First-principles data

When a (001)-oriented LaNiO3/P4mm-PbZr0.5Ti0.5O3/LaNiO3 heterostructure with NiO2-terminated electrodes under short-circuit boundary conditions (17 cation planes thick, ending in PbO, ordered alloy, cubic perovskite LaNiO3 strained to fit the film, abrupt single-domain model) is calculated with r2SCAN+rVV10 (remark: this method missed its lab check; the electrode is strained by up to 5.1%; sensitive to spin; carriers spilled into the film in r2SCAN+rVV10, so barriers and fields reflect a pinned band edge, not the interface; includes any change in the interface's bonding), the change in the electron barrier on polarization switching (pointing away from the electrode minus toward it) is 1.44 eV, the change in the electron barrier on polarization switching (pointing away from the electrode minus toward it, scaled to a thick film) is 1.70 eV and the effective screening length is 0.089 Å.

We ran r2SCAN molecular dynamics on one impact of a neutral 15 eV Ar atom on bare Si(100), with buckled dimers (p(2×2)) (incident along the normal, on a line that passes 1.79 Å from Si at the top and 0.84 Å from Si 1.4 Å below the top, slab at 0 K) (remark: not checked against measurements; one trajectory, not a mean) and found that its kinetic energy of the reflected Ar is 3.05 eV, its share of its energy that the reflected Ar keeps is 20.3 %, its exit angle of the reflected Ar (from the normal) is 20 degrees and its scattering angle of the reflected Ar (from its incident direction) is 160 degrees.